free-standing single layer of 1T-HfSe2 with one Se atom missing by HSE06 (remark: the spin is unsure; a carrier spreads over the cell; such sites, shapes and spins missed their lab check) => net magnetic moment from spin at q = 0 0.0 Bohr magnetons
cyclo[CH2CH2CH2CHCHCH](ads) on Ir(211) by rev-vdW-DF2 (remark: this method missed its lab check) => formation energy ΔEf with respect to gaseous CH4 and H2 2.95 eV